Simulation summary

formula  symmetry  system  theory  remark  formation energy [eV atom⁻¹]
ordered GaTe0.5Se0.5  P3m1, no. 156  -  PBE+D3(BJ)  -  -0.41
In4Ga4SSe7  P3m1, no. 156  -  DFT (LDA)  -  -0.51
orthorhombic perovskite barium lead oxide  -  input structure in space group C2/m  PW91  doubtful: it includes the strain energy of another functional's geometry  -1.72
Li2BiSbS4  Pmma, no. 51  -  SevenNet-l3i5 (machine-learned potential)  -  -0.65
PdNiGe2  Pmn21, no. 31  -  DFT-PBE  doubtful: it includes the strain energy of another functional's geometry  -0.32
TiSnS2Se2  P3m1, no. 156  -  DFT (r2SCAN)  doubtful: it includes the strain energy of another functional's geometry  -0.91
TiCo6Ge3Si3  P6mm, no. 183  -  PET-OMat-S (machine-learned potential)  -  -0.41
AlWN2  P-3m1, no. 164  -  PET-OMat-S (machine-learned potential)  -  -0.68